Calculated properties

We ran optB88-vdW//rev-vdW-DF2 on the reaction Pt(CH3)2(cod)* + H* → Pt(CH3)(cod)* + CH4* on Si-terminated PtSi(011) (axes b < a < c) (cod: 1,5-cyclooctadiene) (remark: the same calculation in rev-vdW-DF2 missed its lab check) and found that its ETS − EIS, with the reactants adsorbed separately as the initial state is 0.90 eV.
We ran HISS on H at an interstitial site in a-InGaZnO₄ (168-atom sample no. 5) (remark: a learned potential made the glass; not checked against measurements) and found that its charge transition level ε(+1/-1) below the CBM using the lowest-energy site of each charge state (-1 state restricted to the hydride) is -0.32 eV and its (+1/-1) charge transition level below the conduction band minimum, between the most stable site of each charge state is 0.13 eV.
When the gas-phase reaction GaMe3 + NH3 → GaMe2(NH2) + CH4 is calculated with PBE0-D3(BJ) (remark: not checked against measurements), the reaction enthalpy at 298 K is -61.7 kJ/mol and the reaction entropy change at 298 K, 1 bar is -9 J/(mol K).
When CH₃ adsorbate on a clean RuAl(110) substrate (coverage 1.00 per nm², intact) is calculated with vdW-DF2, the shortest C-Ru bond length between adsorbate and surface is 2.46 Å.
When the transition state of the gas-phase protolysis SiH(CH3)3 + HI → SiHI(CH3)2 + CH4 (singlet path) is calculated with ωB97X-D3(BJ), the magnitude of the imaginary wavenumber is 258 cm⁻¹, the internuclear distance R(Si–H) of the additional bond between the two reactant fragments is 1.85 Å, the Mayer bond order of the additional Si–H bond between the two reactants is 0.18 and the Hirshfeld fragment charge (first reactant) is 0.39 e.
When the reaction Ni(dmap)2* + H* → Ni(dmap)* + Hdmap* on Ni-terminated δ-Ni2Si(100) (axes b < a < c) (Hdmap: 1-dimethylamino-2-propanol, dmap: 1-dimethylamino-2-propoxide) is calculated with rev-vdW-DF2 (remark: this method puts whole depositions too far uphill), the ΔEr (each adsorbed species calculated separately) is -1.42 eV.
We ran rev-vdW-DF2//r2SCAN+rVV10 on the reaction Mo(CO)6 → MoC6O6(NH2)* (in which the surface's Si-N bond parts, with what it took from the surface in brackets) at a full inhibitor layer of 1,2,4-triazole (bound by triazole + NH2* → C2H2N3* + NH3; 3.4 per nm²), less one molecule per cell, on amorphous Si3N4 with 4.3 NH2 and 4.3 NH per nm² (1.16 nm² cell) (remark: not checked against measurements; its edge-sharing tetrahedra may be unusually reactive; one patch of a glass that a learned potential made; the slab has a lower form) and found that its saddle-point energy relative to the isolated reactants is 1.46 eV, its activation barrier relative to the adsorbed state is 2.07 eV, its ΔETS = ETS(with inhibitor) − ETS(without inhibitor), best site on each surface is 0.42 eV and its reaction energy with the products still adsorbed, referenced to the separated reactants is -0.16 eV.
When the SnS₂ (top)/GaS (bottom) bilayer with antiparallel alignment and AbbA CbA stacking (sites lettered from the bottom, anions in capitals, strained to a common lattice) is calculated with LDA (remark: not checked against measurements), the VBM relative to the vacuum level above is -6.247 eV and the E_CBM w.r.t. the vacuum above the top surface is -5.334 eV.
When the initial uptake of trichloro(cyclopentadienyl)hafnium after the inhibitor butanethiol (100 Pa; a layer with a one-molecule gap in each cell wherever it stays) on clean Cu(111) vs. amorphous SiO₂ with 4.1 OH/nm² (precursor at 10 Pa) is calculated with transition-state theory on rev-vdW-DF2//r2SCAN+rVV10 (no better than guessing on published processes) (remark: this method missed its lab check on sticking probabilities; first steps on ideal surfaces, not a film's selectivity; one patch of a glass that a learned potential made; the limits are for a further step that takes 1 s or no time; the slab has a lower form; this approach missed its lab check on selectivity; uptake on SiO2 may be too low), the lower limit of log_10[R_uptake(Cu(111))/R_uptake(SiO₂)] at 150 °C is -32.1, the lower limit of log_10[R_uptake(Cu(111))/R_uptake(SiO₂)] at 250 °C is -26.1, the upper limit of log10 of the uptake rate on Cu(111) over that on SiO₂ at 150 °C is -23.1 and the upper limit of log10 of the uptake rate on Cu(111) over that on SiO₂ at 250 °C is -18.4.
We ran PBEsol on F_i in bcc Mo at the asymmetric Σ75 GB (3 4̄ 0)/(2 1̄1 10), 52.2° (site ranked 41 of 129 from the most stable by a learned potential, 0.67 solute atoms per nm²) (remark: not checked against measurements; it moved off that site as it relaxed) and found that its E_seg relative to the most stable site in bulk Mo (negative if bound) is -2.29 eV.
When one Xe atom in amorphous Si₃₆O₇₅H₆ cell representing SiO₂ with one OH per six silicon atoms (at one cell's bottleneck, in a ring of 10 Si and 10 O atoms, centred 1.85 Å from the nearest atom of the undisturbed glass, closest contact Xe to H 2.86 Å) is calculated with transition-state theory on r2SCAN+rVV10 (remark: not checked against measurements; the glass is a bond-switching model; uncertain by an order of magnitude or more; a real film may be far more permeable), the log₁₀[P/(mol m⁻¹ s⁻¹ Pa⁻¹)] (that cell, dilute gas, 25 °C) is -57.3, the log₁₀[P/(mol m⁻¹ s⁻¹ Pa⁻¹)] (that cell, dilute gas, 200 °C) is -41.4 and the log₁₀[P/(mol m⁻¹ s⁻¹ Pa⁻¹)] (that cell, dilute gas, 400 °C) is -33.3.
We ran LDA on a 5-layer stack of WS2 in AbA BcB CbC AcA CbC stacking (sites lettered from the bottom, anions in capitals) (remark: not checked against measurements) and found that its interlayer spacing between layers 1 and 2 from the bottom (nearest atomic planes) is 2.938 Å, its interlayer spacing between layers 2 and 3 from the bottom (nearest atomic planes) is 2.944 Å, its interlayer spacing between layers 3 and 4 from the bottom (nearest atomic planes) is 2.945 Å and its interlayer spacing between layers 4 and 5 from the bottom (nearest atomic planes) is 2.940 Å.
When L12 Mg3In (Pm-3m) (r2SCAN structure) is calculated with r2SCAN with spin–orbit coupling, the ρλ at constant λ is 9.82 ×10⁻¹⁶ Ω m².
When orthorhombic InLi₂ (No. 63) (r2SCAN structure, axes c < a < b) is calculated with HSE06 + Boltzmann transport with a constant relaxation time (remark: the same calculation in r2SCAN missed its lab check on Hall coefficients for a constant mean free path), the 295 K ordinary Hall coeff. (low field, B along a, − for electrons, + for holes) is 1.47 ×10⁻¹⁰ m³/C, the low-field ordinary Hall constant at 295 K for a field applied along the b direction (positive if hole-like) is 0.538 ×10⁻¹⁰ m³/C, the 295 K low-field ordinary Hall coefficient (B along c, electrons negative, holes positive) is 1.91 ×10⁻¹⁰ m³/C and the direction-averaged ordinary low-field Hall coefficient RH at 295 K (negative for electrons) is 1.31 ×10⁻¹⁰ m³/C.
When Cu on Ge's site in diamond-cubic Ge (Fd-3m) (net spin 1 μB at charge 0 and 2 μB at charge -1) is calculated with DD-r2SCAN (remark: the spin is unsure; depends on the cell's size; such barriers missed their lab check, and real ones can be far lower), the hole capture barrier from Marcus theory (initial charge state -1) is 0.17 eV.
We ran binary-encounter-Bethe (BEB) theory on Hartree-Fock orbitals with an ωB97M-V threshold on gaseous Re(O)H (name: hydridooxorhenium) (remark: not checked against measurements; Hartree-Fock's electronic state may differ from DFT's; a ground state's spin is unsure) and found that its total ionization cross section at an incident electron energy of 70 eV is 6.83 Å², its total ionization cross section at an incident electron energy of 100 eV is 6.71 Å², its total ionization cross section at an incident electron energy of 200 eV is 5.47 Å², its total ionization cross section at an incident electron energy of 500 eV is 3.30 Å² and its total ionization cross section at an incident electron energy of 1000 eV is 2.03 Å².